First-principles data

DFT-r2SCAN predicts that a SnIr<sub>2</sub>U<sub>2</sub>(201) slab [P4/mbm] (Ir-terminated, with U beneath) has an on-site magnetic moment μ of the outermost U atoms of 2.20 μ_B.